a-ZnO-GeO$_{2}$-WO$_{3}$ (26 mol% GeO$_{2}$ and 20 mol% WO$_{3}$, balance ZnO) by r2SCAN+rVV10 (remark: a learned potential made the glass; this method failed its lab check; its conductivities tend to be low) -> thermal conductivity (Allen-Feldman, 100 K) 0.359 W/mK, thermal conductivity (Allen-Feldman, 150 K) 0.452 W/mK, thermal conductivity (Allen-Feldman, 200 K) 0.511 W/mK, thermal conductivity (Allen-Feldman, 250 K) 0.551 W/mK, thermal conductivity (Allen-Feldman, 400 K) 0.618 W/mK, thermal conductivity (Allen-Feldman, 500 K) 0.640 W/mK
amorphous Nb27Te73 oxide by r2SCAN+rVV10 (remark: a learned potential made the glass; this method failed its lab check; its conductivities tend to be low) -> thermal conductivity (Allen-Feldman, 100 K) 0.321 W/mK, thermal conductivity (Allen-Feldman, 150 K) 0.420 W/mK, thermal conductivity (Allen-Feldman, 200 K) 0.490 W/mK, thermal conductivity (Allen-Feldman, 250 K) 0.541 W/mK, thermal conductivity (Allen-Feldman, 400 K) 0.626 W/mK, thermal conductivity (Allen-Feldman, 500 K) 0.654 W/mK
a-Te$_{53}$As$_{39}$Ge$_{8}$ by r2SCAN+rVV10 (remark: a learned potential made the glass; this method failed its lab check; its conductivities tend to be low) -> thermal conductivity (Allen-Feldman, 600 K) 0.134 W/mK
a-Ge$_{31}$Se$_{25}$Sb$_{23}$Te$_{21}$ by r2SCAN+rVV10 (remark: a learned potential made the glass; this method failed its lab check; its conductivities tend to be low) -> thermal conductivity (Allen-Feldman, 600 K) 0.170 W/mK